{"formula": "C22H14Br2F4N6O2Zn", "sg": "C2", "xc": "r2SCAN+rVV10", "cell volume per atom [Å³/atom]": 11.1}
{"formula": "HfNbMn", "sg": "Imma", "xc": "r2SCAN", "average volume of hafnium atoms by Bader partitioning [Å³]": 16.6, "average volume of niobium atoms by Bader partitioning [Å³]": 19.7, "average volume of manganese atoms by Bader partitioning [Å³]": 17.0}
{"formula": "TiCuZn11", "sg": "C2/m", "xc": "r2SCAN", "cell volume per atom [Å³/atom]": 14.1}
{"formula": "C4H10Cl2FeN2", "sg": "C2/c", "xc": "r2SCAN+rVV10", "mean Bader charge on nitrogen atoms [e]": -1.13, "mean Bader charge on hydrogen atoms [e]": 0.11, "mean Bader charge on iron atoms [e]": 1.33, "mean Bader charge on carbon atoms [e]": 0.31, "mean Bader charge on chlorine atoms [e]": -0.73}